Relaxed structures from a DFT study of interstitial H near the interface of SiO2 on 4H-SiC(11-20)

They can include metastable forms and reference structures, such as a clean host or a free molecule. Learned potentials proposed many of the starting structures, and made any amorphous part.

A periodic cell (C80H5O57Si106, charge -1), relaxed in r2SCAN:
248
Lattice="10.6618 0 0 0 10.0772 0 0.455 0.5969 26.1351" pbc="T T T"
C 8.091 2.127 0.516
Si 2.794 0.167 0.615
C 2.8 2.09 0.592
C 4.538 7.089 0.643
C 6.413 9.529 0.621
Si 8.111 0.224 0.711
Si 4.559 5.199 0.709
C 10.038 7.237 0.727
Si 6.331 7.636 0.658
C 1.076 9.528 0.75
Si 1 2.645 0.764
Si 6.318 2.738 0.763
C 0.918 4.542 0.764
C 6.325 4.611 0.806
Si 9.908 5.367 0.773
Si 1.162 7.683 0.881
Si 9.006 2.742 2.13
Si 0.116 0.183 2.219
Si 5.438 0.161 2.158
C 5.447 2.05 2.248
Si 3.682 2.68 2.183
C 3.672 4.564 2.225
C 7.26 7.118 2.21
Si 3.708 7.723 2.239
Si 9.036 7.783 2.224
C 3.665 9.627 2.184
C 9.006 9.669 2.219
C 0.103 2.066 2.252
C 9.015 4.633 2.253
Si 1.899 5.173 2.276
Si 7.237 5.235 2.299
C 1.971 7.043 2.358
Si 2.791 0.177 3.741
C 2.781 2.069 3.731
C 8.12 2.098 3.707
C 6.347 9.626 3.714
Si 8.117 0.205 3.751
Si 1 2.69 3.786
Si 6.338 2.692 3.775
C 1.005 4.571 3.801
C 6.337 4.582 3.798
Si 4.566 5.209 3.77
Si 9.899 5.223 3.794
C 4.601 7.109 3.759
C 9.905 7.124 3.767
Si 1.026 7.729 3.814
Si 6.369 7.742 3.756
C 1.018 9.618 3.752
Si 0.124 0.176 5.301
Si 5.454 0.175 5.278
C 0.117 2.067 5.311
C 5.452 2.068 5.302
Si 3.673 2.691 5.287
Si 9.005 2.701 5.283
C 3.677 4.581 5.297
C 9.008 4.588 5.311
Si 1.903 5.21 5.326
Si 7.232 5.215 5.325
C 1.913 7.106 5.331
C 7.244 7.112 5.294
Si 3.69 7.732 5.299
Si 9.014 7.742 5.306
C 3.679 9.621 5.278
C 9.004 9.633 5.285
Si 2.789 0.174 6.83
Si 8.118 0.179 6.831
C 2.785 2.068 6.822
C 8.116 2.073 6.82
Si 6.338 2.693 6.848
C 1.012 4.581 6.849
C 6.343 4.582 6.847
Si 4.568 5.212 6.84
Si 9.9 5.215 6.847
C 4.576 7.107 6.824
C 9.905 7.112 6.834
Si 6.35 7.734 6.834
C 1.011 9.622 6.834
C 6.342 9.622 6.816
Si 1.008 2.693 6.855
Si 1.02 7.733 6.859
C 5.45 2.067 8.379
C 10.781 2.07 8.39
Si 3.671 2.692 8.375
Si 9.005 2.695 8.374
C 3.679 4.58 8.36
C 9.011 4.582 8.367
Si 1.906 5.211 8.389
Si 7.235 5.212 8.386
C 1.91 7.108 8.381
C 7.241 7.107 8.362
Si 3.686 7.73 8.368
Si 9.015 7.734 8.376
C 3.675 9.619 8.362
C 9.006 9.623 8.362
Si 5.451 10.25 8.368
Si 10.783 10.254 8.383
C 2.783 2.063 9.902
C 8.114 2.067 9.905
Si 1.01 2.696 9.944
Si 6.335 2.691 9.933
C 1.018 4.582 9.914
C 6.346 4.578 9.91
Si 4.57 5.204 9.909
Si 9.905 5.21 9.904
C 4.58 7.102 9.882
C 9.913 7.107 9.899
Si 1.024 7.732 9.923
Si 6.353 7.728 9.904
C 1.005 9.624 9.914
C 6.338 9.619 9.897
Si 2.783 10.25 9.915
Si 8.114 10.251 9.906
Si 9.004 2.694 11.448
C 3.696 4.57 11.416
C 9.008 4.579 11.417
C 1.919 7.108 11.442
C 7.268 7.1 11.422
Si 3.695 7.717 11.426
Si 9.037 7.736 11.443
C 3.668 9.609 11.444
C 9 9.624 11.432
Si 5.433 10.25 11.443
C 5.443 2.065 11.47
C 10.778 2.083 11.501
Si 3.665 2.692 11.454
Si 1.928 5.207 11.46
Si 7.233 5.202 11.454
Si 10.778 10.264 11.465
Si 9.942 5.23 12.92
C 4.636 7.041 12.882
Si 6.363 7.72 12.939
C 2.774 2.047 12.962
C 8.087 2.044 12.974
Si 6.327 2.693 13.033
C 1.036 4.628 12.991
C 6.358 4.569 13.007
Si 4.548 5.157 13.032
C 9.937 7.117 12.977
Si 1.062 7.749 13
C 0.992 9.627 12.991
C 6.303 9.607 12.956
Si 8.072 10.224 12.969
Si 2.765 10.251 12.999
Si 1.051 2.737 13.06
Si 9.002 2.737 14.402
C 9.054 4.608 14.421
Si 3.841 7.639 14.404
C 8.975 9.55 14.446
C 5.373 2.015 14.549
Si 3.614 2.76 14.509
C 3.623 4.573 14.464
Si 1.994 5.321 14.539
Si 7.293 5.265 14.476
C 7.237 7.13 14.496
C 2.04 7.216 14.517
Si 8.999 7.691 14.507
C 3.705 9.491 14.468
Si 5.423 10.197 14.529
Si 10.687 10.217 14.492
C 10.736 2.033 14.571
H 8.479 9.931 15.346
H 2.942 2.18 15.694
O 0.954 5.048 15.777
O 9.688 6.92 15.83
O 4.748 7.272 15.75
O 3.04 9.477 15.798
O 6.2 9.466 15.796
O 8.484 2.34 15.927
O 5.779 2.35 15.894
O 6.693 4.855 15.919
Si 10.021 5.31 15.863
Si 1.759 8.408 15.937
O 0.539 9.476 15.854
O 0.356 2.404 15.992
Si 6.275 7.818 15.954
Si 6.018 3.674 16.77
Si 9.702 2.809 16.915
O 9.612 4.427 17.183
O 1.608 7.636 17.349
O 6.931 7.484 17.42
O 4.689 4.33 17.471
H 6.894 3.206 17.835
O 9.626 2.088 18.333
Si 1.653 7.876 18.935
Si 7.152 8.113 18.903
O 8.568 8.917 18.96
Si 4.539 4.322 19.061
O 5.825 9.015 19.148
O 3.227 8.107 19.235
O 0.581 9.042 19.311
O 4.067 2.876 19.531
O 3.517 5.401 19.644
O 3.746 10.486 19.629
O 6 4.572 19.698
Si 4.376 9.044 19.85
Si 9.245 2.171 19.894
O 1.269 6.609 19.887
Si 9.787 9.279 19.981
O 7.703 2.556 20.153
O 7.255 7.088 20.152
Si 3.298 1.748 20.332
O 1.708 2.002 20.27
O 9.581 0.718 20.476
O 10.14 3.244 20.701
Si 2.377 5.764 20.723
Si 6.844 3.755 20.801
Si 0.958 3.015 21.283
O 1.704 4.444 21.356
O 9.734 8.452 21.365
O 4.566 8.671 21.412
O 7.776 4.88 21.472
Si 7.201 6.38 21.605
O 3.684 1.721 21.899
O 5.828 3.212 21.907
O 3.04 6.588 21.959
O 5.674 6.399 22.161
Si 4.4 7.376 22.362
Si 4.978 2.149 22.743
O 8.127 7.051 22.748
O 0.98 2.343 22.767
Si 9.015 8.391 22.801
O 5.883 0.86 23.019
O 8.026 9.616 23.126
Si 7.199 0.661 23.934
O 8.051 2.046 23.926
O 4.371 7.886 23.893
O 10.16 8.309 23.95
O 4.508 2.83 24.114
O 10.023 3.794 24.051
Si 0.843 3.156 24.155
O 2.219 4.032 24.329
O 7.575 4.577 24.434
Si 8.625 3.319 24.745
Si 3.616 3.667 25.14
Si 3.947 8.358 25.367
Si 10.3 8.996 25.398
O 6.474 10.474 25.389
O 4.309 5.097 25.522
Si 7.755 5.812 25.499
O 7.436 7.435 25.457
O 0.962 9.974 25.522
O 3.86 9.998 25.471
O 9.14 10.127 25.519
O 0.749 2.465 25.622
H 6.01 2.896 25.733
O 9.365 5.672 25.669
O 2.458 7.754 25.695
H 1.9 5.535 26.029

A periodic cell (C80H5O57Si106, charge -1), relaxed in r2SCAN:
248
Lattice="10.6618 0 0 0 10.0772 0 0.455 0.5969 26.1351" pbc="T T T"
C 8.108 2.13 0.522
Si 2.802 0.182 0.627
C 2.823 2.103 0.586
C 6.414 9.542 0.624
Si 8.115 0.233 0.723
Si 4.576 5.211 0.704
C 4.545 7.102 0.66
Si 6.338 7.648 0.669
Si 1.02 2.66 0.765
Si 6.335 2.752 0.751
C 0.933 4.557 0.773
C 6.346 4.625 0.784
Si 9.919 5.379 0.771
C 10.047 7.247 0.762
C 1.085 9.543 0.775
Si 1.167 7.699 0.911
Si 9.018 2.755 2.128
Si 0.121 0.201 2.23
Si 5.446 0.178 2.158
C 5.462 2.068 2.247
Si 3.698 2.696 2.177
C 3.686 4.579 2.23
C 7.265 7.133 2.226
Si 3.717 7.738 2.249
Si 9.04 7.796 2.24
C 3.674 9.643 2.198
C 9.011 9.683 2.237
C 0.116 2.084 2.26
C 9.024 4.646 2.256
Si 1.912 5.189 2.28
Si 7.246 5.249 2.286
C 1.983 7.058 2.384
Si 2.797 0.195 3.744
C 2.79 2.087 3.733
C 8.129 2.116 3.715
C 6.352 9.643 3.722
Si 8.122 0.223 3.758
Si 1.008 2.708 3.788
Si 6.347 2.71 3.771
C 1.013 4.589 3.811
C 6.346 4.599 3.797
Si 4.575 5.226 3.771
Si 9.906 5.239 3.795
C 4.609 7.126 3.774
C 9.911 7.141 3.786
Si 1.031 7.746 3.827
Si 6.375 7.759 3.761
C 1.023 9.637 3.767
Si 0.127 0.196 5.306
Si 5.458 0.195 5.277
C 0.122 2.087 5.319
C 5.457 2.088 5.304
Si 3.679 2.711 5.284
Si 9.01 2.721 5.284
C 3.682 4.601 5.307
C 9.013 4.607 5.321
Si 1.908 5.231 5.332
Si 7.237 5.236 5.322
C 1.917 7.126 5.348
C 7.248 7.132 5.304
Si 3.694 7.751 5.304
Si 9.018 7.761 5.314
C 3.683 9.64 5.287
C 9.008 9.652 5.297
Si 2.79 0.196 6.83
Si 8.12 0.201 6.835
C 2.787 2.09 6.823
C 8.118 2.095 6.828
Si 6.34 2.715 6.844
Si 4.572 5.234 6.845
C 4.579 7.129 6.835
C 9.908 7.134 6.848
Si 6.353 7.756 6.834
C 1.013 9.644 6.846
C 6.343 9.644 6.821
Si 1.009 2.714 6.856
C 1.016 4.603 6.863
C 6.346 4.604 6.852
Si 9.903 5.238 6.853
Si 1.022 7.755 6.867
Si 5.45 0.198 8.364
Si 10.781 0.2 8.386
C 5.448 2.092 8.379
C 10.778 2.094 8.397
Si 3.671 2.714 8.366
Si 9.003 2.719 8.378
C 3.681 4.603 8.379
C 9.013 4.607 8.382
Si 1.907 5.235 8.398
Si 7.237 5.237 8.384
C 1.911 7.131 8.394
C 7.242 7.132 8.364
Si 3.686 7.753 8.369
Si 9.017 7.758 8.381
C 3.674 9.642 8.367
C 9.004 9.647 8.373
C 2.775 2.088 9.892
C 8.108 2.095 9.913
Si 1.001 2.718 9.945
Si 6.332 2.717 9.925
C 1.019 4.606 9.934
C 6.349 4.605 9.918
Si 4.574 5.234 9.918
Si 9.906 5.238 9.916
C 4.581 7.127 9.889
C 9.913 7.133 9.91
Si 1.022 7.758 9.929
Si 6.356 7.757 9.897
C 6.334 9.647 9.898
C 1.001 9.65 9.924
Si 2.778 10.272 9.909
Si 8.111 10.276 9.911
Si 3.654 2.711 11.426
C 9.023 4.609 11.445
C 7.269 7.134 11.411
Si 3.692 7.743 11.422
C 3.663 9.634 11.443
C 8.992 9.651 11.444
Si 5.428 10.283 11.436
C 5.431 2.098 11.463
C 10.759 2.109 11.504
Si 8.989 2.721 11.457
C 3.684 4.592 11.45
Si 1.918 5.239 11.474
Si 7.245 5.24 11.45
C 1.918 7.133 11.453
Si 9.039 7.764 11.451
Si 10.766 10.286 11.471
C 2.718 2.066 12.9
C 4.634 7.069 12.885
Si 6.372 7.769 12.923
C 8.07 2.077 12.985
Si 6.318 2.724 13.021
C 6.366 4.604 12.998
C 1.069 4.65 13.042
Si 4.587 5.194 12.997
Si 9.938 5.262 12.967
C 9.945 7.143 12.988
Si 1.062 7.77 13.012
C 0.979 9.647 13.002
C 6.288 9.661 12.955
Si 2.742 10.262 12.982
Si 8.067 10.255 12.983
Si 1.002 2.754 13.061
Si 3.551 2.631 14.425
Si 8.957 2.76 14.44
C 7.25 7.194 14.438
Si 3.853 7.714 14.397
C 5.333 2.077 14.53
C 9.022 4.637 14.468
Si 7.274 5.343 14.479
C 2.066 7.231 14.532
Si 9.003 7.725 14.52
C 3.69 9.555 14.464
C 8.972 9.584 14.461
Si 10.681 10.237 14.516
Si 5.416 10.264 14.54
C 10.703 2.058 14.586
C 3.713 4.531 14.581
Si 1.981 5.355 14.599
H 8.477 9.947 15.37
H 2.852 2.11 15.614
O 4.775 7.314 15.709
O 6.429 5.016 15.831
O 0.949 5.06 15.819
O 9.716 6.939 15.816
O 3.043 9.502 15.798
O 6.18 9.543 15.775
O 5.448 2.707 15.855
Si 10.001 5.329 15.914
Si 6.324 7.896 15.936
O 0.549 9.48 15.861
O 0.315 2.438 15.998
O 8.427 2.363 15.955
Si 4.984 4.306 15.98
Si 1.772 8.419 15.98
Si 9.656 2.809 16.951
O 9.59 4.431 17.213
O 7.149 7.591 17.223
O 4.364 4.612 17.421
O 1.646 7.604 17.358
O 9.642 2.046 18.337
H 7.354 6.159 18.925
Si 4.536 4.218 18.973
Si 7.232 7.622 18.973
Si 1.677 7.739 18.979
O 5.784 8.483 19.003
O 8.655 8.508 18.983
O 3.816 2.812 19.223
O 3.185 8.133 19.295
O 6.088 4.114 19.351
O 0.575 8.82 19.413
O 4.17 10.425 19.669
O 1.431 6.357 19.817
Si 9.317 1.998 19.922
O 3.84 5.333 19.894
Si 4.502 8.859 19.853
Si 9.748 9.015 20.033
Si 3.421 1.626 20.227
O 1.8 1.659 20.323
O 7.827 2.476 20.254
O 9.533 0.497 20.398
O 10.287 3 20.731
Si 6.915 3.723 20.682
O 7.215 7.563 20.743
Si 2.509 5.597 20.774
Si 1.111 2.771 21.288
O 1.87 4.203 21.279
O 7.727 4.981 21.257
O 4.589 8.504 21.432
O 9.768 8.306 21.491
O 3.809 1.84 21.781
Si 7.186 6.406 21.812
O 5.915 3.296 21.863
O 3.024 6.461 22.056
O 5.67 6.253 22.417
Si 4.399 7.261 22.433
Si 5.067 2.224 22.688
O 1.085 2.221 22.827
Si 9.005 8.264 22.896
O 5.935 0.912 22.992
O 8.2 6.854 23.03
O 7.997 9.495 23.201
Si 7.217 0.623 23.928
O 8.113 1.985 23.94
O 4.332 7.887 23.924
O 10.059 3.745 24.023
O 10.188 8.281 24.017
O 4.547 2.876 24.066
Si 0.88 3.112 24.152
O 2.231 4.024 24.334
O 7.606 4.529 24.441
Si 8.664 3.281 24.735
Si 3.645 3.675 25.115
Si 3.941 8.367 25.388
Si 10.317 9.002 25.431
O 6.476 10.48 25.391
O 4.316 5.108 25.527
Si 7.786 5.82 25.45
O 7.457 7.448 25.493
O 3.862 10.008 25.491
O 0.765 2.467 25.643
O 0.978 9.982 25.552
O 9.158 10.128 25.55
H 6.019 2.888 25.735
O 9.395 5.673 25.656
O 2.457 7.761 25.735
H 1.915 5.545 26.035

A periodic cell (C80H5O57Si106, net moment 1 μB), relaxed in r2SCAN:
248
Lattice="10.6618 0 0 0 10.0772 0 0.455 0.5969 26.1351" pbc="T T T"
C 8.116 2.122 0.51
Si 2.816 0.173 0.622
C 2.838 2.093 0.575
C 6.432 9.529 0.601
Si 8.133 0.219 0.699
Si 4.585 5.205 0.719
C 4.571 7.093 0.658
C 10.068 7.227 0.718
Si 6.361 7.634 0.654
C 1.101 9.52 0.745
Si 1.033 2.64 0.757
Si 6.342 2.732 0.759
C 0.946 4.536 0.766
C 6.348 4.604 0.804
Si 9.934 5.357 0.772
Si 1.194 7.675 0.87
Si 9.036 2.729 2.124
Si 0.14 0.17 2.213
Si 5.463 0.151 2.152
C 5.476 2.038 2.245
C 0.135 2.054 2.248
Si 3.713 2.672 2.178
C 3.7 4.555 2.234
C 7.289 7.108 2.208
Si 3.735 7.716 2.246
Si 9.065 7.771 2.218
C 3.689 9.62 2.189
C 9.029 9.658 2.213
C 9.042 4.62 2.255
Si 1.926 5.163 2.279
Si 7.265 5.224 2.296
C 1.998 7.033 2.355
Si 2.817 0.161 3.742
Si 8.145 0.186 3.746
C 2.81 2.053 3.73
C 8.151 2.08 3.706
C 6.374 9.608 3.71
Si 1.029 2.672 3.784
Si 6.368 2.674 3.77
C 1.033 4.554 3.806
C 6.366 4.565 3.8
Si 4.595 5.192 3.776
Si 9.927 5.205 3.795
C 4.629 7.092 3.766
C 9.933 7.106 3.767
Si 1.053 7.711 3.812
Si 6.398 7.724 3.754
C 1.044 9.601 3.751
Si 0.152 0.152 5.298
Si 5.483 0.151 5.272
C 0.148 2.043 5.313
C 5.482 2.043 5.297
Si 3.703 2.668 5.285
Si 9.036 2.677 5.28
C 3.706 4.558 5.31
C 9.037 4.564 5.318
Si 1.931 5.187 5.331
Si 7.261 5.192 5.324
C 1.94 7.083 5.335
C 7.272 7.088 5.296
Si 3.718 7.708 5.302
Si 9.043 7.717 5.304
C 3.707 9.597 5.282
C 9.033 9.608 5.285
C 2.816 2.038 6.825
C 8.148 2.042 6.822
Si 6.37 2.662 6.837
Si 4.598 5.181 6.85
C 4.604 7.076 6.833
C 9.934 7.081 6.84
Si 6.379 7.702 6.833
C 1.041 9.592 6.838
C 6.372 9.59 6.814
Si 2.819 10.221 6.829
Si 8.149 10.225 6.828
Si 1.039 2.662 6.855
C 1.042 4.551 6.862
C 6.372 4.551 6.852
Si 9.93 5.185 6.853
Si 1.048 7.703 6.86
C 0.152 2.034 8.396
C 5.483 2.028 8.366
Si 3.704 2.652 8.372
Si 9.038 2.657 8.373
C 3.709 4.542 8.387
C 9.041 4.545 8.382
Si 1.934 5.175 8.4
Si 7.264 5.175 8.386
C 1.938 7.071 8.391
C 7.27 7.069 8.367
Si 3.715 7.693 8.37
Si 9.045 7.696 8.378
C 3.706 9.582 8.367
C 9.037 9.585 8.365
Si 0.152 10.217 8.381
Si 5.483 10.211 8.36
C 2.813 2.021 9.905
C 8.151 2.023 9.91
Si 6.37 2.643 9.905
Si 1.042 2.651 9.947
C 1.048 4.539 9.939
C 6.376 4.532 9.919
Si 4.6 5.162 9.93
Si 9.934 5.168 9.918
C 4.608 7.058 9.895
C 9.941 7.062 9.912
Si 1.05 7.691 9.927
Si 6.386 7.682 9.905
C 1.036 9.582 9.921
C 6.371 9.57 9.894
Si 2.814 10.206 9.912
Si 8.148 10.205 9.904
C 5.472 2.009 11.421
Si 3.699 2.632 11.449
C 7.3 7.042 11.431
Si 3.717 7.671 11.424
C 9.036 9.571 11.437
Si 5.468 10.193 11.428
C 10.822 2.037 11.514
Si 9.043 2.639 11.453
C 3.707 4.516 11.473
C 9.049 4.526 11.451
Si 7.269 5.149 11.457
Si 1.94 5.165 11.481
C 1.941 7.061 11.461
Si 9.068 7.684 11.452
C 3.696 9.562 11.45
Si 10.811 10.216 11.466
C 4.659 6.985 12.891
Si 6.4 7.654 12.944
C 6.343 9.531 12.944
C 2.817 2.007 12.979
C 8.117 1.983 12.969
Si 6.355 2.608 12.959
C 6.376 4.499 12.999
Si 4.601 5.11 13.024
Si 9.945 5.174 12.976
C 9.96 7.059 13.006
Si 1.082 7.703 13.014
C 1.021 9.58 13.005
Si 2.794 10.203 12.998
Si 8.108 10.16 12.966
Si 1.076 2.674 13.084
C 1.082 4.574 13.054
C 5.488 1.917 14.438
Si 8.988 2.666 14.432
Si 3.862 7.628 14.386
C 9.018 4.545 14.489
Si 7.233 5.177 14.525
C 7.25 7.054 14.525
C 2.077 7.167 14.543
Si 9.014 7.628 14.532
C 3.742 9.465 14.467
C 8.996 9.488 14.459
Si 5.48 10.148 14.498
Si 10.707 10.164 14.503
C 10.737 1.984 14.58
Si 3.706 2.559 14.56
C 3.708 4.507 14.642
Si 1.971 5.287 14.597
H 6.046 2.236 15.319
H 8.502 9.88 15.356
O 4.772 7.203 15.722
O 6.336 4.71 15.835
O 0.948 5.011 15.833
O 3.089 9.444 15.804
O 6.214 9.423 15.792
Si 10.001 5.255 15.921
O 9.693 6.865 15.866
O 0.577 9.435 15.863
O 8.47 2.263 15.963
O 0.363 2.371 15.991
Si 6.3 7.787 15.961
Si 1.803 8.38 15.967
Si 4.758 4.499 16.203
O 4.629 2.916 16.703
Si 9.708 2.74 16.934
O 9.596 4.358 17.225
O 6.925 7.466 17.431
O 1.653 7.614 17.378
H 4.067 2.712 17.462
O 4.306 5.248 17.582
O 9.738 2.01 18.343
Si 7.129 8.158 18.897
Si 1.672 7.932 18.96
O 8.546 8.952 18.951
Si 4.501 4.629 19.066
O 5.82 9.086 19.096
O 3.196 8.363 19.229
O 3.813 3.167 19.252
O 0.534 9.035 19.299
O 6.066 4.462 19.38
O 3.963 0.655 19.609
Si 9.307 2.166 19.89
O 1.391 6.643 19.912
Si 4.405 9.209 19.853
O 7.763 2.587 20.019
Si 9.757 9.286 19.995
O 3.784 5.604 20.1
Si 3.323 1.968 20.226
O 1.714 2.061 20.237
O 7.178 7.155 20.152
O 9.584 0.721 20.519
Si 6.884 3.793 20.61
O 10.162 3.265 20.705
Si 2.414 5.873 20.91
Si 0.984 3.058 21.292
O 7.743 4.948 21.316
O 1.719 4.502 21.393
O 9.688 8.437 21.361
O 4.56 8.759 21.401
Si 7.152 6.421 21.591
O 5.878 3.283 21.738
O 3.709 2.009 21.79
O 5.624 6.448 22.144
O 2.945 6.771 22.156
Si 4.397 7.482 22.392
Si 5.028 2.294 22.663
O 8.092 7.046 22.745
O 1.014 2.355 22.757
Si 8.978 8.393 22.807
O 5.873 0.966 22.972
O 7.974 9.614 23.114
Si 7.171 0.692 23.907
O 8.067 2.049 23.914
O 4.487 7.991 23.915
O 10.139 8.312 23.939
O 4.591 2.974 24.044
O 10.047 3.785 24.045
Si 0.869 3.153 24.155
O 2.242 4.032 24.327
O 7.6 4.577 24.422
Si 8.648 3.316 24.738
Si 3.653 3.695 25.124
Si 3.994 8.383 25.387
Si 10.319 8.991 25.39
O 6.481 10.483 25.371
O 4.315 5.129 25.534
Si 7.778 5.805 25.496
O 7.463 7.428 25.457
O 0.989 9.961 25.514
O 3.893 10.02 25.485
O 9.168 10.127 25.512
O 0.779 2.458 25.619
H 6.029 2.891 25.731
O 9.388 5.658 25.671
O 2.506 7.759 25.686
H 1.929 5.534 26.034

A periodic cell (C80H5O57Si106, charge +1), relaxed in r2SCAN:
248
Lattice="10.6618 0 0 0 10.0772 0 0.455 0.5969 26.1351" pbc="T T T"
C 8.126 2.126 0.513
Si 2.826 0.174 0.62
C 2.849 2.094 0.58
C 6.439 9.534 0.601
Si 8.142 0.225 0.7
Si 4.595 5.203 0.712
C 4.577 7.093 0.654
C 10.074 7.233 0.729
Si 6.368 7.638 0.652
Si 1.044 2.647 0.762
Si 6.353 2.737 0.76
C 0.957 4.543 0.772
C 6.36 4.608 0.806
Si 9.945 5.364 0.774
C 1.11 9.526 0.751
Si 1.2 7.681 0.878
Si 9.046 2.74 2.127
Si 0.149 0.182 2.217
Si 5.472 0.161 2.153
Si 3.723 2.681 2.18
C 3.71 4.564 2.235
C 7.294 7.119 2.213
Si 3.743 7.724 2.245
Si 9.071 7.782 2.223
C 3.699 9.629 2.194
C 9.037 9.669 2.22
C 5.487 2.049 2.252
C 0.145 2.066 2.258
C 9.052 4.631 2.26
Si 1.936 5.173 2.281
Si 7.273 5.234 2.297
C 2.007 7.044 2.365
Si 2.827 0.176 3.746
C 2.821 2.068 3.741
C 8.161 2.096 3.716
C 6.383 9.624 3.72
Si 8.154 0.203 3.75
Si 1.039 2.688 3.79
Si 6.378 2.69 3.775
C 1.043 4.57 3.814
C 6.375 4.58 3.807
Si 4.604 5.207 3.775
Si 9.936 5.221 3.797
C 4.637 7.108 3.772
C 9.94 7.123 3.777
Si 1.061 7.728 3.816
Si 6.405 7.74 3.756
C 1.053 9.618 3.761
Si 0.162 0.174 5.304
Si 5.492 0.172 5.279
C 0.159 2.064 5.328
C 5.493 2.065 5.312
Si 3.714 2.688 5.293
Si 9.046 2.699 5.286
C 3.714 4.579 5.317
C 9.046 4.586 5.327
Si 1.94 5.208 5.332
Si 7.27 5.213 5.326
C 1.948 7.104 5.345
C 7.28 7.11 5.306
Si 3.726 7.73 5.304
Si 9.051 7.74 5.308
C 3.716 9.619 5.295
C 9.041 9.63 5.297
Si 2.828 0.171 6.838
Si 8.158 0.175 6.835
C 2.828 2.065 6.848
C 8.158 2.069 6.838
Si 6.38 2.689 6.847
Si 4.607 5.207 6.85
C 4.612 7.103 6.844
Si 6.387 7.73 6.837
C 6.381 9.618 6.831
Si 1.05 2.689 6.863
C 1.051 4.577 6.872
C 6.381 4.578 6.862
Si 9.938 5.212 6.854
C 9.942 7.109 6.851
Si 1.056 7.731 6.863
C 1.05 9.619 6.852
C 0.163 2.067 8.417
C 5.494 2.061 8.393
Si 3.715 2.684 8.39
Si 9.049 2.689 8.381
C 3.717 4.573 8.396
C 9.05 4.577 8.392
Si 1.943 5.207 8.4
Si 7.275 5.207 8.386
C 1.948 7.104 8.402
C 7.279 7.102 8.38
Si 3.723 7.727 8.372
Si 9.054 7.729 8.381
C 3.715 9.615 8.389
C 9.046 9.618 8.382
Si 0.162 10.25 8.389
Si 5.493 10.245 8.373
C 2.824 2.058 9.946
C 8.164 2.061 9.931
Si 6.381 2.681 9.927
C 1.057 4.576 9.948
C 6.386 4.571 9.93
Si 4.61 5.198 9.923
Si 9.944 5.205 9.918
C 4.618 7.097 9.907
C 9.951 7.1 9.923
Si 1.059 7.729 9.928
Si 6.396 7.723 9.909
C 1.046 9.62 9.94
C 6.381 9.611 9.921
Si 2.822 10.245 9.928
Si 8.16 10.244 9.915
Si 1.052 2.689 9.961
C 7.311 7.089 11.446
Si 3.725 7.721 11.418
C 5.483 2.054 11.468
C 10.84 2.079 11.545
Si 3.71 2.67 11.485
Si 9.056 2.681 11.466
C 3.714 4.555 11.471
C 9.061 4.569 11.459
Si 1.947 5.207 11.477
Si 7.284 5.191 11.451
C 1.954 7.104 11.472
Si 9.08 7.729 11.454
C 3.708 9.611 11.486
C 9.048 9.615 11.46
Si 5.481 10.242 11.451
Si 10.825 10.26 11.479
C 4.68 7.033 12.895
Si 6.42 7.719 12.947
C 8.124 2.03 12.989
Si 6.371 2.653 13.005
C 6.391 4.546 13.002
Si 4.621 5.161 12.977
Si 9.957 5.218 12.973
C 9.975 7.105 13.012
Si 1.087 7.756 13.006
C 1.038 9.632 13.028
C 6.352 9.594 12.988
Si 8.127 10.212 12.985
Si 2.812 10.251 13.036
C 2.855 2.071 13.081
Si 1.083 2.717 13.118
C 1.089 4.616 13.054
Si 3.835 7.658 14.341
Si 8.991 2.712 14.448
C 5.507 1.994 14.549
C 9.038 4.593 14.493
Si 7.28 5.229 14.495
C 7.275 7.106 14.52
C 2.077 7.212 14.549
Si 9.047 7.678 14.535
C 3.774 9.48 14.527
C 9.013 9.534 14.486
Si 5.5 10.199 14.548
Si 10.72 10.217 14.522
C 10.73 2.032 14.611
Si 3.761 2.683 14.621
C 3.722 4.608 14.617
Si 1.951 5.331 14.579
H 6.053 2.352 15.431
H 8.528 9.924 15.39
O 6.336 4.84 15.813
O 0.955 5.051 15.829
O 4.799 7.011 15.761
O 6.162 9.39 15.847
Si 10.009 5.298 15.936
O 9.711 6.914 15.871
O 3.133 9.434 15.875
O 0.622 9.501 15.881
O 3.073 2.274 16.031
O 8.432 2.333 15.969
O 0.314 2.416 16.02
Si 4.771 5.237 15.994
Si 6.398 7.79 15.991
Si 1.797 8.399 15.992
H 2.961 1.344 16.275
Si 9.665 2.791 16.964
O 9.581 4.415 17.235
O 1.656 7.587 17.365
O 4.297 4.959 17.482
O 6.958 7.428 17.455
O 9.675 2.045 18.356
Si 7.169 8.131 18.941
Si 4.528 4.406 18.996
Si 1.717 7.827 18.971
O 8.602 8.892 18.955
O 5.85 9.055 19.094
O 3.925 2.938 19.182
O 3.286 8.134 19.197
O 6.105 4.361 19.315
O 0.607 8.952 19.332
O 3.807 0.458 19.564
Si 4.413 9.088 19.842
Si 9.308 2.127 19.929
O 1.411 6.516 19.871
O 3.779 5.403 19.992
Si 9.818 9.227 20.008
O 7.756 2.494 20.112
Si 3.319 1.834 20.185
O 1.718 2.023 20.223
O 7.194 7.117 20.175
O 9.654 0.671 20.491
Si 6.872 3.739 20.613
O 10.172 3.215 20.74
Si 2.46 5.752 20.857
Si 1.003 2.993 21.308
O 7.745 4.897 21.299
O 1.746 4.426 21.411
O 9.713 8.394 21.375
O 4.597 8.686 21.392
Si 7.177 6.369 21.614
O 3.741 1.867 21.74
O 5.815 3.293 21.722
O 3.001 6.678 22.073
O 5.652 6.389 22.165
Si 4.417 7.416 22.391
Si 5.017 2.249 22.642
O 1.04 2.303 22.78
O 8.12 7.006 22.755
Si 8.996 8.363 22.823
O 5.913 0.958 22.955
O 7.993 9.589 23.117
Si 7.197 0.681 23.905
O 8.092 2.038 23.915
O 4.454 7.95 23.906
O 4.554 2.925 24.02
O 10.064 3.775 24.036
O 10.155 8.298 23.953
Si 0.881 3.136 24.16
O 2.244 4.029 24.335
O 7.615 4.573 24.424
Si 8.665 3.312 24.736
Si 3.661 3.681 25.116
Si 3.992 8.375 25.382
Si 10.329 8.992 25.398
O 6.492 10.483 25.366
O 4.339 5.11 25.525
Si 7.793 5.804 25.497
O 7.476 7.429 25.459
O 0.997 9.965 25.522
O 3.899 10.012 25.483
O 9.176 10.126 25.515
O 0.783 2.459 25.633
H 6.034 2.892 25.733
O 9.403 5.657 25.672
O 2.505 7.757 25.696
H 1.94 5.537 26.038
